LuPt₂Ni (space group P4/mmm, No. 123) | PET-OMat-S (machine-learned potential) | mean atomic volume: 15.9 Å³/atom
ordered Sn₀.₅Ge₀.₄₃₇₅Si₀.₀₆₂₅ (space group P3m1, No. 156) | PET-OMat-S (machine-learned potential) | mean atomic volume: 29.9 Å³/atom